1. Cl at the asymmetric grain boundary (Σ75, 52.2°, (3 -4 0)/(2 -11 10)) in face-centered cubic Cu, lowest-energy configuration found, 8.34 solute atoms/nm²: DFT-r2SCAN (remark: the solute changed the boundary's structure) shortest chlorine-copper distance 2.22 Å, average Bader charge of the chlorine solutes -0.56 e, mean Voronoi volume of the chlorine solutes 19.1 Å3